First-principles data

Q: What does HSE06 on r2SCAN geometries give for an In atom (bonded to 6 O; 3.79 Å from the defect) at interstitial H (charge +1; as a hydroxyl; nearest metals In at 2.4 Å, In at 2.6 Å, Ga at 2.9 Å, In at 3.0 Å and Ga at 3.1 Å) in amorphous InGaZnO4 (remark: such values missed their lab check, which had only other elements; a learned potential made the glass)?
A: The quadrupole coupling C_Q of ¹¹⁵In is -66 MHz.

Task: estimate the LAK on r2SCAN geometries result for an In atom (with a share of the trapped electrons; neighbours O at 2.02, 2.08 and 2.51 Å; nearest metal In at 2.72 Å; 2.62 Å from the defect) at an O vacancy holding one H (charge -1; as H on metal; the missing O was bonded to 2 In and 2 Ga; nearest metals Ga at 1.9 Å, Ga at 2.4 Å, In at 2.5 Å, In at 2.6 Å and In at 2.7 Å) in amorphous In-Ga-O with In:Ga = 1:2 (remark: such values missed their lab check, which had only other elements; a learned potential made the glass; metals trap two of the electrons, and in HSE06 such forms are almost never as stable as charge +1).
Answer: quadrupole coupling C_Q of ¹¹⁵In 491 MHz and field-gradient asymmetry η 0.60

Task: estimate the HSE06 on r2SCAN geometries result for an In atom (bonded to 6 O at 2.11 to 2.34 Å) in In-Ga-Zn oxide (amorphous, 4:2:3 metal atomic ratio) (pristine structure from quench run 3) (remark: such values missed their lab check, which had only other elements; a learned potential made the glass).
Answer: quadrupole coupling C_Q of ¹¹⁵In -240 MHz

Q: What does HSE06 on r2SCAN geometries give for an In atom (bonded to 5 O; to 6 O without the defect; 2.52 Å from the defect) at interstitial H (charge +1; as a hydroxyl; nearest metals In at 2.5 Å, In at 2.6 Å, In at 2.7 Å, In at 2.7 Å and In at 2.7 Å) in non-crystalline In₂O₃ (remark: such values missed their lab check, which had only other elements; a learned potential made the glass)?
A: The quadrupole coupling C_Q of ¹¹⁵In is 193 MHz.

Q: What does HSE06 on r2SCAN geometries give for an In atom (bonded to 6 O at 2.10 to 2.44 Å) in In-Ga-Zn oxide (amorphous, 3:1:1 metal atomic ratio) (pristine structure from quench run 3) (remark: such values missed their lab check, which had only other elements; a learned potential made the glass)?
A: The quadrupole coupling C_Q of ¹¹⁵In is -289 MHz.

Q: What does r²SCAN give for an In atom (bonded to 6 O; 3.54 Å from the defect) at interstitial H (charge +1; as a hydroxyl; nearest metals In at 2.6 Å, In at 2.7 Å, In at 2.9 Å, In at 3.0 Å and In at 3.2 Å) in amorphous In-Zn-O with In:Zn = 5:1 (remark: such values missed their lab check, which had only other elements; a learned potential made the glass)?
A: The quadrupole coupling C_Q of ¹¹⁵In is 227 MHz and the field-gradient asymmetry η is 0.27.

Task: estimate the r2SCAN with semicore states result for an In atom (bonded to 5 O at 2.00 to 2.25 Å) in amorphous In-Zn-O with In:Zn = 1:3 (pristine structure from quench run 2) (remark: such values missed their lab check, which had only other elements; a learned potential made the glass).
Answer: quadrupole coupling C_Q of ¹¹⁵In -331 MHz

Q: What does r2SCAN with semicore states give for an In atom (bonded to 5 O at 2.11 to 2.37 Å) in amorphous In-Ga-Zn oxide (In:Ga:Zn = 2:1:1) (defect-free, quenched sample 4) (remark: such values missed their lab check, which had only other elements; a learned potential made the glass)?
A: The quadrupole coupling C_Q of ¹¹⁵In is -240 MHz.

Task: estimate the LAK on r2SCAN geometries result for an In atom (bonded to 6 O; 3.94 Å from the defect) at an O vacancy holding one H (charge -1; as H on metal; the missing O was bonded to 1 Ga and 2 Zn; nearest metals Zn at 2.0 Å, Zn at 2.0 Å, Ga at 2.1 Å, In at 2.6 Å and Ga at 3.3 Å) in In-Ga-Zn oxide (amorphous, 5:1:3 metal atomic ratio) (remark: such values missed their lab check, which had only other elements; a learned potential made the glass; metals trap two of the electrons, and in HSE06 such forms are almost never as stable as charge +1).
Answer: quadrupole coupling C_Q of ¹¹⁵In 142 MHz

Task: estimate the HSE06 on r2SCAN geometries result for an In atom (bonded to 5 O; 3.90 Å from the defect) at an O vacancy holding one H (charge -1; as H on metal; the missing O was bonded to 1 In and 2 Ga; nearest metals Ga at 1.8 Å, Ga at 1.8 Å, In at 2.1 Å, Ga at 3.6 Å and Ga at 3.6 Å) in In-Ga-Zn oxide (amorphous, 2:3:1 metal atomic ratio) (remark: such values missed their lab check, which had only other elements; a learned potential made the glass; it may ionize in a larger cell; metals trap two of the electrons, and in HSE06 such forms are almost never as stable as charge +1).
Answer: quadrupole coupling C_Q of ¹¹⁵In -153 MHz

Task: estimate the HSE06 on r2SCAN geometries result for an In atom (bonded to 6 O; 2.68 Å from the defect) at interstitial H (charge -1; as H on metal; nearest metals Ga at 1.8 Å, In at 2.0 Å, In at 2.7 Å, In at 3.1 Å and In at 3.4 Å) in amorphous In-Ga-O with In:Ga = 1:1 (remark: such values missed their lab check, which had only other elements; a learned potential made the glass; usually not the lowest form at this charge; includes a lasting rearrangement of the glass).
Answer: quadrupole coupling C_Q of ¹¹⁵In -182 MHz

Q: What does HSE06 on r2SCAN geometries give for an In atom (bonded to 6 O; 3.90 Å from the defect) at an O vacancy holding one H (charge +1; as H on metal; the missing O was bonded to 4 In; nearest metals In at 2.1 Å, In at 2.2 Å, In at 2.3 Å, In at 2.6 Å and In at 3.5 Å) in In-Ga-Zn oxide (amorphous, 10:1:1 metal atomic ratio) (remark: such values missed their lab check, which had only other elements; a learned potential made the glass)?
A: The quadrupole coupling C_Q of ¹¹⁵In is 213 MHz.